crystal; space group; theory; energy of formation [eV/atom]
trigonal La3Ir5Si; P-3m1; PBE; -0.77
La2PdSe4; P4/mmm; r2SCAN+rVV10; -1.73